* monoclinic PdCo2Pt intermetallic (C2/m): LDA net magnetic moment μ 1.04 μB/atom
* monoclinic MnSSe (P2/m): r²SCAN net magnetic moment μ 1.00 μB/atom
* trigonal WVS2Te2 (P3m1): LDA net magnetic moment μ 0.10 μB/atom
* cobalt(II) chloride, isolated sheet: LDA+U net magnetic moment μ 1.00 μB/atom